Simulation summary

[harmonic transition-state theory on r2SCAN+rVV10//rev-vdW-DF2] CH₃OH(ads) → CH₂OH(ads) + H(ads) on Ru(0001) at a CH₂CHCHCH₂ precoverage of 2.0 nm⁻², surface cell area 1.02 nm² (remark: the same calculation in rev-vdW-DF2 missed its lab check on clean surfaces' barriers; any barrier to entering the layer is left out): log10(sr) at 300 °C, with sr the reactive sticking coefficient without blocking by the layer = -3.5